First-principles data

- α-cristobalite SiO$_{2}$(101) surface with 4.9 single silanol groups per nm², surface O atom (bonded to Si; accepting an H bond from F; 0.1 Å above the adsorbate-free surface's top heavy atom) beside reacted atomic F (turned into HF (with H from the slab, with no bond to the surface)), 0.61 nm⁻² coverage: r2SCAN ΔSCF on r2SCAN+rVV10 geometries (remark: its lab check passed, but had no case like this; other products may be lower; about the mean of a spin-split line) O 1s XPS shift due to initial-state effects, measured from the substrate's own peak 1.90 eV